First-principles data

r²SCAN predicts that intermetallic Cs4AgAuBi2 (No. 12) has an average volume per atom of 44.4 A^3/atom.